Simulation summary

According to rigid-ion Morse (force field), BaSrTi2O6 (P4/mmm) (P4/mmm order with 33% unlike pairs) has a cell volume per atom of 12.4 Å³/atom.

According to MACE-MPA-0 (machine-learned potential), TlGaPAs (I-4m2) has a ΔEf of -0.08 eV per atom.